DFT results

1. rhombohedral CsAcSSe (No. 160): MACE-MPA-0 (machine-learned potential) V/N 37.6 Å³ per atom
2. tetragonal CrPd8 (No. 139): HSE06 hybrid DFT (remark: not the ground state) magnetic moment per atom 0.20 μB/atom
3. rhombohedral Zr4NbCN4 (No. 160), neutral N vacancy defect (site 1 of 4), supercell size: 30 atoms: r2SCAN meta-GGA mean density of states in a window of roughly ±0.4 eV centred on E_F 0.337 states/eV per atom
4. BaPt2Zn2 (I4/mmm), neutral Pt interstitial, 25-atom cell, from the pure elements: HSE06 hybrid DFT (remark: doubtful: it includes the strain energy of another functional's geometry) formation enthalpy 1.00 eV
5. Ni6In2C (Fm-3m), (111) surface, 8.6 Å film: r2SCAN meta-GGA mean density of states in a window of roughly ±0.2 eV centred on E_F 0.537 states/eV per atom
6. TiW2Mn, (110) film, about 9 Å thick: DFT (PBEsol) magnetic moment per atom 0.23 μB/atom
7. monoclinic Mg2Zn4S5Se (No. 8): mTASK calculated largest E_g near the Fermi energy 4.089 eV, calculated highest occupied to lowest unoccupied eigenvalue gap 4.089 eV
8. tetragonal YAuGa6 (No. 123), neutral Au vacancy defect, 32-atom supercell, referenced to the pure elements: PET-OMat-S (machine-learned potential) formation enthalpy 0.78 eV
9. tetragonal Ga2AlBAs4 (No. 111): HSE06 hybrid DFT calculated largest E_g near the Fermi energy 1.177 eV, calculated highest occupied to lowest unoccupied eigenvalue gap 1.177 eV
10. triclinic MgZn7S4Se4 (No. 1), neutral native Se interstitial, 32-atom supercell, referenced to the pure elements: DFT (PBEsol) formation enthalpy 1.85 eV
11. orthorhombic K4Au4SeS7 (No. 44): r2SCAN meta-GGA conduction-band effective mass 0.68 m₀
12. monoclinic Ba2Zr3O8 (No. 12), neutral O vacancy defect (site 1 of 3), supercell size: 26 atoms: r2SCAN meta-GGA average displacement of first-nearest-neighbor atoms away from the defect site 0.045 angstrom, largest displacement magnitude among host-lattice atoms 0.091 angstrom